Within r²SCAN molecular dynamics, the recoil ejection of HfBr from the surface of m-HfO2(-111) surface, modified from bare by replacing O with 2 Br (3.1 nm⁻²) (single trajectory, E_recoil = 27.44 eV, HfBr with its bridging ligands kicked collectively along the outward normal, 4 Hf–O + 1 Hf–Br + 1 Br–Hf bonds to the surface, Hf depth 2.50 Å below the top atom, cell area 1.31 nm², 0 K, leaving fragment = kicked atoms + ligands still attached − any lost) is found to have a drag-back force on the escaping fragment at 101.82 fs of 6.17 eV/Å, a drag-back force on the escaping fragment at 123.02 fs of -0.33 eV/Å, a drag-back force on the escaping fragment at 148.61 fs of 5.05 eV/Å, a drag-back force on the escaping fragment at 177.53 fs of -1.47 eV/Å, a drag-back force on the escaping fragment at 210.26 fs of -0.95 eV/Å and a drag-back force on the escaping fragment at 239.96 fs of 2.45 eV/Å.